Calculated properties

[GGA-PBEsol] NbC in P-6m2: density of states within about 0.2 eV of the Fermi energy = 0.803 states/eV per atom
[LAK] TaW4C5 in P-6m2, +4.5% biaxial strain in the (0001) plane: density of states within about 0.2 eV of the Fermi energy = 0.261 states/eV per atom
[r²SCAN] ZnAg3 in Cmmm: density of states within about 0.2 eV of the Fermi energy = 0.216 states/eV per atom, Fermi-surface average of vF = 12.27 10⁵ m/s
[DFT-LDA] AlInAs2 in P-3m1, at 2 GPa: density of states within about 0.2 eV of the Fermi energy = 0.452 states/eV per atom
[PBEsol+D3] CSi5 in I-4m2, +1.5% shear strain between [100] and [001]: density of states within about 0.2 eV of the Fermi energy = 0.058 states/eV per atom
[r²SCAN] YScAuGa in F-43m: density of states within about 0.2 eV of the Fermi energy = 0.541 states/eV per atom, Fermi-surface average of vF = 4.556 10⁵ m/s
[AM05] PbRuAs2 in R3m, at 4 GPa: density of states within about 0.2 eV of the Fermi energy = 0.775 states/eV per atom, Fermi-surface average of vF = 3.975 10⁵ m/s
[LDA (VWN)] dhcp Al: density of states within about 0.2 eV of the Fermi energy = 0.408 states/eV per atom